Q: What does DFT-PBEsol give for CoPd (R-3m, no. 166) (+1% uniaxial strain along [0001])?
A: The average transverse strain is -0.229 %.

Task: estimate the Stillinger-Weber (force field) result for HgZnSe2 (P3m1, no. 156).
Answer: second-order elastic constant C44 17.43 GPa, Hill-averaged Poisson ratio 0.331, polycrystalline longitudinal sound velocity 3.574 km s⁻¹, S-wave velocity of the polycrystalline material 1.798 km s⁻¹ and Debye temperature from elastic constants 204.5 K

Q: What does vdW-DF-C09 give for Fe (I4/mmm)?
A: The magnetic moment is 0.00 Bohr magnetons per atom.
When Fe (bct, I4/mmm) is measured, the saturation moment per atom is 2.2 μB (40 K, 0.8 nm film on MgO(001), Au capped, polarised neutron reflection).

Task: estimate the HSE06@PBE result for Cs2O (caesium oxide) (R-3m, no. 166) (-3% uniaxial strain along [1-100]).
Answer: calculated band gap 1.83 eV
Measurements on unstrained Cs2O (R-3m) find a band gap of 2.0 eV (approximate).